{"formula": "TaZr₂MoP₄", "sg": "Pmm2", "case": "constrained to the TaNb₂MoP₄ lattice", "xc": "r2SCAN", "electron-phonon coupling constant λ": 0.536, "300 K electron mean free path [nm]": 3.295}
{"formula": "Sc₄As₃Se", "sg": "Pm3̄m", "xc": "r2SCAN", "electron-phonon coupling constant λ": 0.180, "300 K electron mean free path [nm]": 13.61}
{"formula": "ZrRuCuZn", "sg": "Pmmm", "xc": "r2SCAN", "electron-phonon coupling constant λ": 0.608, "300 K electron mean free path [nm]": 3.805}
{"formula": "NbMoW", "sg": "Imma", "xc": "r2SCAN", "remark": "doubtful", "electron-phonon coupling constant λ": 1.277, "300 K electron mean free path [nm]": 1.481}